At the r²SCAN ΔSCF level, an O atom (neighbours Zn at 1.94 Å (which has 3 O), Zn at 2.00 Å (4 O), Zn at 2.00 Å (4 O), Zn at 2.09 Å (4 O); 2.35 Å from the defect) at an O vacancy (charge +2; the missing O was bonded to 4 Zn; nearest metals Zn at 2.0 Å, Zn at 2.4 Å, Zn at 2.4 Å, Zn at 2.5 Å and Zn at 3.2 Å) in In-Zn-O in the amorphous phase (In:Zn at. ratio 1:5) (remark: not checked against measurements; a learned potential made the glass; includes a lasting rearrangement of the glass; without the cell's charged background, about 0.2 eV higher per unit of positive charge) shows a XPS chemical shift ΔE_b of the O 1s level relative to its mean in the defect-free film of 0.46 eV.
According to PBEsol ΔSCF on r²SCAN geometries, Nb on Zn's site in wurtzite ZnO [P63mc] (charge +3, atom: O with 1 Nb at 1.89 Å and 3 Zn at 2.09 to 2.22 Å, 1.9 Å from the defect) (remark: such values missed their lab check) has an O 1s core-level binding energy shift from the defect-free crystal of 1.95 eV.
At the HSE06 ΔSCF on r²SCAN geometries level, an O atom (neighbours Ga at 1.87 Å (which has 4 O), Ga at 1.91 Å (4 O), Zn at 2.00 Å (4 O), Zn at 2.38 Å (5 O)) in Ga-Zn-O in the amorphous phase (Ga:Zn at. ratio 1:2) (pristine structure from quench run 2) (remark: not checked against measurements; a learned potential made the glass) shows a XPS chemical shift ΔE_b of the O 1s level relative to its mean in the defect-free film of 0.35 eV.
According to HSE06 ΔSCF on r²SCAN geometries, a pair made of a H interstitial defect and the O self-interstitial in bixbyite indium sesquioxide (charge +1, atom: O with 1 O at 1.49 Å and 3 In at 2.16 to 2.25 Å, bonded to the defect's own O) (remark: such values missed their lab check) has an O 1s core-level binding energy shift from the defect-free crystal of 2.88 eV.
According to HSE06 ΔSCF on r²SCAN geometries, an O atom (neighbours Zn at 1.91 Å (which has 4 O), In at 2.05 Å (5 O), In at 2.07 Å (6 O), Zn at 2.44 Å (4 O); 2.58 Å from the defect) at an O vacancy holding two H (charge 0; as two H on metals; the missing O was bonded to 2 In, 1 Ga and 1 Zn; nearest metals Ga at 2.1 Å, In at 2.2 Å, Zn at 2.3 Å, In at 2.5 Å and Zn at 3.2 Å) in InGaZnO4 in the amorphous state (remark: not checked against measurements; a learned potential made the glass) has a XPS chemical shift ΔE_b of the O 1s level relative to its mean in the defect-free film of -0.81 eV.
At the LAK ΔSCF on r²SCAN geometries level, an O atom (of a hydroxyl; neighbours Zn at 2.05 Å (which has 4 O), Zn at 2.06 Å (4 O), Zn at 2.08 Å (5 O); H at 0.985 Å; 0.98 Å from the defect) at interstitial H (charge +1; as a hydroxyl; nearest metals Zn at 2.5 Å, Zn at 2.5 Å, Zn at 2.6 Å, Zn at 2.6 Å and Zn at 2.6 Å) in In-Zn-O in the amorphous phase (In:Zn at. ratio 1:3) (remark: a learned potential made the glass; includes a lasting rearrangement of the glass; without the cell's charged background, about 0.2 eV higher per unit of positive charge) shows a XPS chemical shift ΔE_b of the O 1s level relative to its mean in the defect-free film of 1.52 eV.
According to r²SCAN ΔSCF on r²SCAN+rVV10 geometries, an O atom (in C6H17N2OZr; bonded to H and Zr, and to Zr of the surface) of the adsorbed product of the step O-Zr(NEtMe)3* + H2O → O-Zr(NEtMe)2(OH)* + HNEtMe (earlier: Zr(NEtMe)4 binds at O-H and loses NEtMe as HNEtMe) on monoclinic ZrO2(-111) hydroxylated to 4.5 bridged OH groups/nm² (adsorbed at an areal density of 0.75/nm²) (remark: not checked against measurements; the product may have lower forms) has an O 1s CLS relative to O coordinated to 2 H in an isolated H2O molecule of -3.37 eV, an initial-state O 1s chemical shift referenced to O bonded to 2 H atoms in the free H2O molecule of -0.02 eV and an O 1s core-level shift minus its initial-state part, relative to O bonded to 2 H in gas-phase H2O of -3.35 eV.
According to HSE06 ΔSCF on r²SCAN+rVV10 geometries, an O atom (in C6H18HfMgN3O; bonded to Hf and Mg; accepting an H bond from O) of the adsorbed product of the step Mg-O-H* + Hf(NMe2)4 → Mg-O-Hf(NMe2)3* + HNMe2 (earlier: MgCp2 binds at O-H and loses Cp as CpH, then H2O replaces the grafted group's Cp with OH, releasing CpH) on OH-terminated α-cristobalite SiO2(101) bearing 4.9 single Si–OH groups per square nanometer (adsorbed at an areal density of 0.61/nm²) (remark: not checked against measurements; the product may have lower forms) has an O 1s CLS relative to O coordinated to 2 H in an isolated H2O molecule of -4.58 eV.
At the LAK ΔSCF on r²SCAN geometries level, an O atom (bonded to 1 Si at 1.65 Å and 2 Hf at 2.12 to 2.35 Å; bonded to the added Si; 4.4 Å into the amorphous HfO2 from the electrode's outer plane) at Si on Hf's site (3.4 Å into the amorphous HfO2 from the electrode's outer plane) in a stack of a-HfO2 and a-SiO2 between two TiN(001) electrodes (+1.7 O/nm²) (remark: atoms' shifts narrowly missed their lab check; one small model of the interface; includes a wider rearrangement of the stack) shows a XPS binding-energy shift of O 1s from the same atom's defect-free value of 1.16 eV.
At the PBEsol ΔSCF on r²SCAN+rVV10 geometries level, an O atom (in C5H2F5O2; bonded to H and C, and to Ti of the surface; donating an H bond to O) of reacted hexafluoroacetylacetone (enol) (split into C5H2F5O2 (on Ti) and F (on Ti)) on bare TiN(100) (coverage 0.86 per nm²) (remark: not checked against measurements; other products may be lower) shows a core-level O 1s binding-energy shift (relative to O bonded to H and C in gaseous Hhfac, after adding the adsorbate-free surface's work function) of -3.52 eV.
At the HSE06 ΔSCF on r²SCAN geometries level, an O atom (neighbours Ga at 1.85 Å (which has 4 O), Ga at 1.94 Å (4 O), Ga at 1.98 Å (4 O); 2.43 Å from the defect) at an O vacancy (charge +2; the missing O was bonded to 2 In and 1 Ga; nearest metals Ga at 2.0 Å, Ga at 2.4 Å, In at 2.4 Å, In at 3.0 Å and Ga at 3.0 Å) in a-InGaZnO (In:Ga:Zn = 1:3:2) (remark: not checked against measurements; a learned potential made the glass; includes a lasting rearrangement of the glass; without the cell's charged background, about 0.2 eV higher per unit of positive charge) shows a XPS chemical shift ΔE_b of the O 1s level relative to its mean in the defect-free film of 0.92 eV.
According to HSE06 ΔSCF on r²SCAN geometries, an O atom (neighbours Zn at 1.94 Å (which has 4 O), In at 2.04 Å (5 O), In at 2.11 Å (6 O); 2.64 Å from the defect) at interstitial H (charge -1; as H on metal; nearest metals Ga at 1.6 Å, Ga at 2.9 Å, Ga at 3.1 Å, In at 3.2 Å and In at 3.2 Å) in a-InGaZnO (In:Ga:Zn = 1:4:1) (remark: not checked against measurements; a learned potential made the glass; usually not the lowest form at this charge; includes a lasting rearrangement of the glass; without the cell's charged background, about 0.2 eV higher per unit of positive charge) has a XPS chemical shift ΔE_b of the O 1s level relative to its mean in the defect-free film of -0.81 eV.
According to HSE06 ΔSCF on r²SCAN geometries, an O atom (neighbours In at 2.15 Å (which has 6 O), In at 2.19 Å (6 O), In at 2.36 Å (6 O), Zn at 2.39 Å (5 O)) in a-InGaZnO (In:Ga:Zn = 1:1:4) (pristine structure from quench run 4) (remark: not checked against measurements; a learned potential made the glass) has a XPS chemical shift ΔE_b of the O 1s level relative to its mean in the defect-free film of -0.17 eV.
At the r²SCAN ΔSCF on HSE06 geometries level, an O atom (bonded to 1 Si at 1.53 Å; 0.0 Å from the defect's centre; 3.6 Å into the amorphous SiO2 from the interface) at an O dangling bond (backed by one Si) (charge -1; 3.6 Å into the amorphous SiO2 from the interface) in a stack of SiO2-covered Si(110) (model #2) (remark: atoms' shifts narrowly missed their lab check; one small model of the interface) shows an O 1s binding energy shift relative to the average inside the defect-free amorphous SiO2 of -4.91 eV.
According to HSE06 ΔSCF, an O atom (bonded to 1 H at 1.03 Å, 1 C at 1.57 Å and 1 Si at 1.79 Å; bonded to the added H; 0.7 Å into the amorphous SiO2 from the interface at the C face (000-1) of 4H-SiC) at interstitial H (charge +1; 0.8 Å into the amorphous SiO2 from the interface at the C face (000-1) of 4H-SiC) in a stack of nitrided SiO2 on the polar faces of 4H-SiC (remark: atoms' shifts narrowly missed their lab check; one small model of the interface) has a XPS binding-energy shift of O 1s from the same atom's defect-free value of 2.86 eV.
According to HSE06 ΔSCF on r²SCAN+rVV10 geometries, a surface O atom (bonded to 3 La; 2.8 Å below the surface's top heavy atom; one of 2 alike) of fluorinated hexagonal La2O3(0001), with 15.0 F per nm² (remark: its lab check passed, but had no case like this; one of several forms of this termination; the surface is metastable, as it has a lower form; the substrate's O line converged slowly; a little less sure, as it converged slowly) has a ΔE_B(O 1s) relative to the substrate line of -0.36 eV.
At the r²SCAN ΔSCF on r²SCAN+rVV10 geometries level, an O atom (in ClMoO2; bonded to Mo; one of 2 alike) of the adsorbed product of the step Ge-H* + MoO2Cl2 → Ge-MoO2Cl* + HCl on H/Ge(100)-(2×1) (1 ML, one H per dimer atom) (adsorbed at an areal density of 0.78/nm²) (remark: not checked against measurements; the product may have lower forms; less sure, as electrons probably drifted into a level that the hole pulls down) shows an O 1s core-level shift (CLS) from the line of O bound to Mo in gas-phase MoO2Cl2 of -3.37 eV and a core-hole screening part of the O 1s CLS relative to O bonded to Mo in an isolated MoO2Cl2 molecule of -2.50 eV.
At the LAK ΔSCF on r²SCAN geometries level, the O atom (of those within 4 Å) whose 1s level changes most at interstitial H (charge -1) in a-InGaZnO (In:Ga:Zn = 5:1:3) (remark: not checked against measurements; a learned potential made the glass; without the cell's charged background, about 0.2 eV higher per unit of positive charge; some sites include a lasting rearrangement of the glass; most sites probably have a lower form) shows an O 1s core-level shift (CLS) averaged over 16 sites and referenced to the mean O binding energy in the defect-free film of -0.47 eV, a XPS binding-energy shift of O 1s from the oxygen average in the defect-free film (lowest value among 16 sites) of -0.94 eV, an O 1s core-level binding energy shift relative to the O average in the defect-free film (maximum over 16 sites) of 0.41 eV, a chemical shift of the O 1s binding energy with respect to its average in the defect-free film, averaged over the 3 O atoms bound to 2 In and 2 Zn of -0.52 eV and a site-averaged O 1s CLS in 4-fold indium coordination (3 sites, site BE minus mean O BE in the defect-free film) of -0.33 eV.
According to HSE06 ΔSCF, an O atom (bonded to 1 H at 0.97 Å and 2 Hf at 2.12 to 2.15 Å; bonded to the added H; 0.6 Å into the monoclinic HfO2 from the interface) at an O vacancy with added 2 H (charge +2; 0.9 Å into the monoclinic HfO2 from the interface) in a stack of monoclinic HfO2(001) on amorphous SiO2 (remark: atoms' shifts narrowly missed their lab check; one small model of the interface) has an O 1s binding energy shift with respect to the average peak position within the monoclinic HfO2 without the defect of 2.43 eV.
According to HSE06 ΔSCF on r²SCAN geometries, a pair made of the Cu vacancy and a H interstitial defect in cubic Cu2O (dicopper oxide) [Pn-3m, No. 224] (charge 0, atom: O with 1 H at 1.04 Å and 3 Cu at 1.89 Å, 1.0 Å from the defect) (remark: such values missed their lab check) has an O 1s core-level binding energy shift from the defect-free crystal of 1.00 eV.
At the r²SCAN ΔSCF on r²SCAN+rVV10 geometries level, an O atom (in C2F3O2, which has no bond to the surface; bonded to C; accepting an H bond from N; one of 2 alike) of reacted CF3COOH (split into C2F3O2 (with no bond to the surface) and H (on N)) on β-Si3N4(0001) slab terminated by 6.0 NH2 and 6.0 NH per square nanometer of surface (adsorbed at an areal density of 0.67/nm²) (remark: not checked against measurements; other products may be lower) shows an O 1s core-level shift (CLS) from the line of O bound to C in gas-phase CF3COOH of -4.27 eV, an initial-state contribution to the oxygen 1s chemical shift from oxygen bonded to carbon in CF3COOH vapour of -2.66 eV and a core-hole screening part of the O 1s CLS relative to O bonded to C in an isolated CF3COOH molecule of -1.61 eV.
At the HSE06 ΔSCF level, an O atom (bonded to 3 Al at 1.74 to 1.85 Å; 2.4 Å from the defect's centre; 3.0 Å into the amorphous Al2O3 from the interface) at an O vacancy (charge 0; 1.9 Å into the amorphous Al2O3 from the interface) in a stack of amorphous Al2O3 with an amorphous HfO2 overlayer (remark: atoms' shifts narrowly missed their lab check; one small model of the interface) shows a XPS binding-energy shift of O 1s from the same atom's defect-free value of 0.26 eV.
According to PBEsol ΔSCF on r²SCAN geometries, a vacancy of La next to interstitial H in rhombohedral LaAlO3 [R-3c] (charge -2, atom: O with 2 Al at 1.87 Å and 3 La at 2.54 to 2.66 Å, 2.7 Å from the defect) (remark: such values missed their lab check) has an O 1s core-level binding energy shift from the defect-free crystal of -0.44 eV.
At the r²SCAN ΔSCF level, a C-on-O substitution in α-aluminium oxide [R-3c, No. 167] (charge +2, atom: O with 1 C at 1.60 Å and 3 Al at 1.91 to 1.98 Å, 1.6 Å from the defect) (remark: such values missed their lab check) shows an O 1s core-level binding energy shift from the defect-free crystal of 2.17 eV, an O 1s BE shift due to initial-state effects, relative to the perfect lattice of 2.73 eV and a final-state term of the O 1s CLS (referenced to the defect-free bulk) of -0.56 eV.